formula, symmetry, theory, result
CaBeTi2O6, Pmc21, r2SCAN, calculated Eg 3.41 eV
PdPt2Se3, Pccm, HSE06, net magnetization 0.00 Bohr magnetons per atom
CaGeN2, P212121, r2SCAN, crystal density 4.48 g/cm3
LuCdF5, P21/c, PBE0, calculated minimum direct band gap 7.43 eV; crystal density 7.20 g/cm3; decomposition energy (negative if stable) 32 meV per atom